{"compound": "amorphous SiO2 surface with an OH density of 4.1 nm⁻²", "system": "MoO2Cl2 adsorbed on a full inhibitor layer of 2,2,6,6-tetramethyl-3,5-heptanedione (enol) (bound by Hthd + OH* → C11H19O2* + H2O; 1.4 per nm²), less one molecule per cell,, slab cell with a surface area of 1.45 nm²", "method": "transition-state theory on rev-vdW-DF2//r2SCAN+rVV10", "remark": "not checked against measurements; one patch of a glass that a learned potential made; the slab has a lower form; with estimated vibrations", "Arrhenius activation energy of molecular desorption (400 °C) [eV]": 0.78, "log10 of the rate constant of molecular desorption in s⁻¹ (250 °C)": 10.3, "log10 of the rate constant of molecular desorption in s⁻¹ (400 °C)": 12.0, "log10 of the rate constant of molecular desorption in s⁻¹ (550 °C)": 13.1}